Calculated properties

Task: estimate the PET-OMat-S (machine-learned potential) result for D022-TiGa₃ (I4/mmm, No. 139).
Answer: E_form -0.36 eV per atom

Q: What does AM05 give for AgTi₃ (I4/mmm, No. 139)?
A: The E_form is 0.06 eV per atom.

Task: estimate the r2SCAN meta-GGA result for AlNbC₂ (P3m1, No. 156).
Answer: E_form -0.13 eV per atom

Q: What does PET-OMat-S (machine-learned potential) give for SiGe (Pmma, No. 51)?
A: The E_form is 0.02 eV per atom.